DFT results

Within PBEsol, the neutral Se vacancy in PtSeTe [P3m1] (27-atom cell, from the pure elements) (remark: doubtful: it relaxed to a cell whose proportions differ from the given one's by over 8%) is found to have a defect formation energy of 1.96 eV. A neutral O vacancy (next to 2 Zr) in HfZrO4 [P-4m2] (24-atom cell, from the pure elements) was studied in SevenNet-0 (machine-learned potential), where its defect formation energy equals 6.19 eV. A neutral Zr antisite on the Hf site in ordered Hf0.5Zr1.5NbN3 [P-6m2] (48-atom cell, from the pure elements) was studied in PET-MAD-S 1.6 (machine-learned potential), where its defect formation energy equals -0.07 eV. A neutral Ti vacancy (site 1 of 2) in Ti4VCrC4 [C2/m] (30-atom cell, from the pure elements) was studied in LDA, where its defect formation energy equals 4.46 eV. Within r2SCAN+rVV10, the neutral S self-interstitial in 1T-niobium disulfide [P-3m1] (under +1% of biaxial strain in the (0001) plane, 27-atom cell, Nb-rich) (remark: doubtful: it includes the strain energy of another functional's geometry) is found to have a defect formation energy of 4.59 eV. Within LDA, a neutral Na antisite on the As site in NaMnAs [P4/nmm] (24-atom cell, from the pure elements) (remark: doubtful: it includes the strain energy of another functional's geometry) is found to have a defect formation energy of 4.18 eV. Within PET-OMAD-S (machine-learned potential), a neutral Hg-on-Ti antisite in A15 Ti3Hg [Pm-3n] (32-atom cell, Ti-rich) is found to have a defect formation energy of 1.59 eV. The neutral Al vacancy in InGa2Al3P6 [P31m] (36-atom cell, from the pure elements) was studied in WC (remark: doubtful: it includes the strain energy of another functional's geometry), where its defect formation energy equals 5.06 eV.